DFT results

| formula | symmetry | theory | elastic stiffness C11 [GPa] | elastic stiffness C12 [GPa] | elastic stiffness C44 [GPa] |
|---|---|---|---|---|---|
| Ba4O3 | P-43m | r²SCAN+rVV10 and r²SCAN | 42.9 | 31.5 | 12.9 |